Zr6ON2 (space group Pnnm) by r2SCAN with the coupling to phonons -> Sommerfeld coefficient γ in r2SCAN 23.11 mJ/(mol K²)
Nb4SiC3 MAX phase by r2SCAN with the coupling to phonons -> Sommerfeld coefficient γ in r2SCAN 14.55 mJ/(mol K²)